At the r²SCAN+D3(BJ)-ATM level, BaSrSeSO8 (space group No. 156) (remark: doubtful: the cell and its end members may not have kept one structure) shows an energy of mixing from BaSrS2O8 and BaSrSe2O8 in the P-3m1 structure of 5.168 meV/atom.